Simulation summary

compound  system  functional  highest single-atom vibrational wavenumber with all other atoms frozen [cm⁻¹]  Einstein wavenumber along the intermediate principal axis (all other atoms fixed) [cm⁻¹]  Einstein wavenumber along the softest principal axis (all other atoms fixed) [cm⁻¹]
GaN (gallium nitride)  P_N-P_N pair, charge +2, Cs symmetry, atom: the defect's P, with 4 Ga and 1 P as neighbours  r2SCAN  428  411  260